Simulation summary

added In atom in a-SiCN:H (H content 21 at.%), in the +1 charge state, mean over the most stable site of each cell
functional: r2SCAN
remark: this method missed its lab check; the glass is a bond-switching model; the guest binds to a flaw of the glass in some cells
separation of the indium atom from its closest neighbor: 2.63 Å